According to DFT (r2SCAN), LiTlMgTe2 (P4_2/mmc) has a ρ of 5.39 g cm⁻³, a ΔE vs. competing phases of 28 meV atom⁻¹ and an atomization energy per atom of 2.84 eV atom⁻¹.